According to r²SCAN+rVV10, the reaction Hf(NMe2)4 → C8H23HfN4* + H* (by C-H scission; Hf(NMe2)4 = tetrakis(dimethylamido)hafnium) at a full inhibitor layer of acetylacetone (enol) (bound by Hacac → C5H7O2* + ½ H2; 3.3 per nm²) on pristine Mo(110) (surface cell area 1.54 nm²) has a Bader charge of the reacting Mo atom at the transition state of 0.20 e, a Bader charge of the reacting C atom at the transition state of 0.53 e and a Bader charge of the reacting H atom at the transition state of -0.32 e.